compound & system & functional & remark & EB, positive when bound, relative to interstitial F 4.0 Å deep in amorphous HfO2, EF = E_VBM of amorphous InGa3Zn2O8 [eV] & F binding energy relative to interstitial F 4.0 Å into a-HfO2, positive if bound, EF at midgap of a-InGa3Zn2O8 [eV] & Eb(F) referenced to F interstitial 4.0 Å inside a-HfO2, bound > 0, EF = EC of a-InGa3Zn2O8 [eV] \\
\hline
V_O + F near the interface of a-HfO2 on a-InGa3Zn2O8 & a-HfO2 side of interface 1, d = 1.0 Å & hybrid DFT (HSE06) & one site in one model; includes a wider rearrangement of the stack; a lower structure may be missing; not checked against measurements & -2.06 & 0.80 & 0.98 \\